Simulation summary

Crystal  Space group  Functional  Result
Ba3Ti2O7  Fmm2  DFT (r2SCAN)  electron polaron level depth (E_CBM − ε_pol) 0.99 eV; stabilization energy due to electron self-trapping 0.24 eV; Ti-site electron polaron level below the conduction band edge 0.99 eV
TiSn9O20  C2/m  DFT (r2SCAN)  electron polaron level depth (E_CBM − ε_pol) 0.79 eV; stabilization energy due to electron self-trapping 0.07 eV
Zr3GeO8  I-42m  DFT (r2SCAN)  electron polaron level depth (E_CBM − ε_pol) 1.30 eV; stabilization energy due to electron self-trapping 0.50 eV
Ti2Sn3O10  Cmm2  DFT (r2SCAN)  electron polaron level depth (E_CBM − ε_pol) 1.08 eV; stabilization energy due to electron self-trapping 0.36 eV; electron self-trapping energy at a metal or metalloid site 0.36 eV
corundum-type Mg4Ta2O9  P-3c1  DFT (r2SCAN)  electron polaron level depth (E_CBM − ε_pol) 1.88 eV; stabilization energy due to electron self-trapping 0.66 eV; Ta-site electron polaron level below the conduction band edge 1.88 eV
YTa(AsO4)2(SO4)  Cc  DFT (r2SCAN)  electron polaron level depth (E_CBM − ε_pol) 2.08 eV; stabilization energy due to electron self-trapping 0.98 eV
strontium orthovanadate (Sr3V2O8)  R-3m  DFT (r2SCAN)  electron polaron level depth (E_CBM − ε_pol) 2.03 eV; stabilization energy due to electron self-trapping 0.85 eV
calcium pyrotantalate (Ca2Ta2O7)  Fd-3m  DFT (r2SCAN)  electron polaron level depth (E_CBM − ε_pol) 0.86 eV; stabilization energy due to electron self-trapping 0.23 eV; Ta-site electron polaron level below the conduction band edge 0.86 eV